{"compound": "Cs2MnF2Cl4", "space_group": "I4/mmm", "system": "neutral F vacancy, 36-atom cell", "method": "DFT (PBEsol)", "net spin moment of the cell [μB]": 13, "largest spin moment on one atom [μB]": 3.278}
{"compound": "CaBa2S3 (100) surface", "space_group": "Immm", "system": "8.6 Å film", "method": "DFT (LDA)", "remark": "doubtful: it includes the strain energy of another functional's geometry", "surface energy [J/m²]": 0.91}
{"compound": "TiZr2TaSe8", "space_group": "C2/m", "system": "Br substituting for Se (site 1 of 4), 1 in 16", "method": "HSE06+D3(BJ)", "density of states within about 0.4 eV of the Fermi level [states/eV per atom]": 0.170}
{"compound": "Au2TlKTe2 (11-20) surface", "space_group": "P-3m1", "system": "11.6 Å film", "method": "r²SCAN+SOC", "electron affinity [eV]": 3.61}
{"compound": "In5As3S3", "space_group": "Pm", "system": "cadmium-for-indium substitution (Cd_In) (next to 4 As), 1 in 15", "method": "hybrid DFT (HSE06)", "remark": "doubtful", "calculated widest gap near the Fermi level [eV]": 0.517, "net spin moment of the cell [μB]": 0.500, "largest spin moment on one atom [μB]": 0.143}
{"compound": "MoNb2Ti (110) surface", "space_group": "Fm-3m", "system": "11.3 Å film", "method": "DFT (PBEsol)", "surface energy [J/m²]": 2.36}
{"compound": "Ru3Nb2Ti (10-10) surface", "space_group": "P-3m1", "system": "15.2 Å film", "method": "r²SCAN+SOC", "remark": "doubtful: the cells may differ in a second way, such as a distortion that only some of them made, so their differences needn't come from the stated change", "density of states within about 0.2 eV of the Fermi level [states/eV per atom]": 0.713}
{"compound": "2H-MoTe2", "space_group": "P63/mmc", "system": "Ti substituting for Mo, 1 in 8", "method": "r²SCAN+rVV10", "lattice constant a [Å]": 3.568, "lattice constant c [Å]": 14.06, "mean distance from the doped site to its 6 nearest neighbours [Å]": 2.718, "change in volume per atom [%]": 0.595}